Within r2SCAN meta-GGA, B substituting for C in a sheet of C (12.5% B) is found to have a work function φ of 5.5 eV.
Within DFT (PBEsol), the (100) surface of ZrTa2Ga9 [C2/m] (13.8 Å film) is found to have a work function φ of 4.3 eV.